Calculated properties

| Formula | System | Method | Remark | Ground-state q_Bader(Rh) [e] | Bader charge on Rh in the core-hole state, including the charge of the hole [e] | Highest minus lowest initial-state Rh 3d5/2 core-level shift (CLS) among like atoms [eV] |
|---|---|---|---|---|---|---|
| adsorbate-free Rh (111) facet | surface Rh atom (bonded to 9 Rh, and to C of the adsorbate; 0.1 Å above the adsorbate-free surface's top heavy atom; one of 2 alike) beside reacted Cr(CO)6 (split into C4CrO4 (on Rh) and 2 × CO (on Rh)), coverage = 1.01/nm2 | r²SCAN on r²SCAN+rVV10 geometries | other products may be lower | 0.07 | -0.06 | 0.05 |